According to r²SCAN+rVV10, ZrSiS4 (P2/m) has a mixing energy relative to SiS2 and ZrS2 in the P-3m1 structure of 142.8 meV per atom.